According to PET-OMat-S (machine-learned potential), ordered Mg0.75Zn0.25O [P3m1] (under biaxial strain of -0.75% in the (0001) plane) has an isotropic average of the lattice thermal conductivity tensor at room temperature of 41.24 W/mK, a κ_L (⊥ c, 300 K) of 50.71 W/mK, a κ_ph ∥ c at room temperature of 22.30 W/mK and a Tr(κ_L)/3 at room temperature with zero isotopic mass variance of 45.00 W/mK.

At the PBEsol level, Ra4Sr2Se5S [C2/m] (remark: doubtful) shows a m_e* of 0.41 m0.